When a free-standing HfO₂ slab (parent phase: antipolar orthorhombic Pbca, orientation: (100), cation layers: 6) (Miller indices based on a 10.0 × 5.2 × 5.0 Å unit cell, each surface carrying 2 extra O in peroxide form per 26 Å² cell) is calculated with one-shot HSE06 on r2SCAN+rVV10 orbitals and geometries (remark: not checked against measurements), the surface formation energy (mean of both faces, relative to the crystal and free O2 at 0 K) is 2.33 J/m2, the energy with respect to the bulk monoclinic (P21/c) phase and isolated O₂ at 0 K is 694.6 meV per cation, the energy of the parent bulk crystal relative to the bulk monoclinic (P21/c) phase is 56.9 meV per cation, the surface peroxide formation energy E_f per extra O atom (bare slab reference, O₂ reservoir, negative if favorable) is 0.306 eV and the change in ionization potential relative to the bare film (from the bulk VBM, averaged over both surfaces) is 1.07 eV.